Computed values

| Compound | Space group | Theory | Remark | Atomic volume [Å³/atom] |
|---|---|---|---|---|
| tetragonal BaLaSe2F | P4/nmm, No. 129 | PET-MAD-S 1.6+D3(BJ) (machine-learned potential) | - | 27.9 |
| monoclinic RbAuH2S2 | Pm, No. 6 | SevenNet-l3i5+D3(BJ) (machine-learned potential) | doubtful: it relaxed to a cell whose proportions differ from the given one's by over 8% | 20.6 |
| monoclinic ZrPtSSe3 | Cm, No. 8 | LDA | - | 21.0 |
| Al2TeS | P4/mmm | PET-OMAD-S (machine-learned potential) | - | 20.9 |